* wurtzite AlN [P63mc], P on Al's site, charge 0: r²SCAN (remark: such values missed their lab check, which had only other elements) initial-state ΔE_B(Al 2p) w.r.t. perfect crystal (avg. of 3 atoms at r = 3.1 Å from defect center, lower-valued of 2 site types at this r) 0.14 eV, initial-state ΔE_B(Al 2p) w.r.t. perfect crystal (avg. of 6 atoms at r = 3.1 Å from defect center, higher-valued of 2 site types at this r) 0.42 eV, initial-state chemical shift of the aluminum 2p binding energy for one atom 3.2 Å from the centre of the defect, referenced to the perfect lattice -0.40 eV, initial-state chemical shift of the aluminum 2p binding energy for one atom 4.8 Å from the centre of the defect, referenced to the perfect lattice -0.32 eV
* sapphire (Al2O3), N-for-O substitution next to an O-site vacancy, in the q = -1 charge state: r²SCAN (remark: such values missed their lab check, which had only other elements) initial-state Al 2p core-level binding-energy shift relative to the perfect crystal, averaged over 2 atoms 1.5 Å from the defect center -0.97 eV, initial-state chemical shift of the aluminum 2p binding energy for one atom 2.2 Å from the centre of the defect, referenced to the perfect lattice -0.35 eV, initial-state chemical shift of the aluminum 2p binding energy for one atom 2.3 Å from the centre of the defect, referenced to the perfect lattice -1.01 eV, initial-state chemical shift of the aluminum 2p binding energy for one atom 2.8 Å from the centre of the defect, referenced to the perfect lattice -0.42 eV, initial-state chemical shift of the aluminum 2p binding energy for one atom 2.9 Å from the centre of the defect, referenced to the perfect lattice -0.89 eV
* zincblende AlAs [F-43m, No. 216], Al-site vacancy next to an As-site vacancy, in the q = -2 charge state: r²SCAN (remark: such values missed their lab check, which had only other elements) initial-state Al 2p core-level binding-energy shift relative to the perfect crystal, averaged over 3 atoms 2.9 Å from the defect center 0.01 eV, initial-state Al 2p core-level binding-energy shift relative to the perfect crystal, averaged over 6 atoms 4.1 Å from the defect center -0.82 eV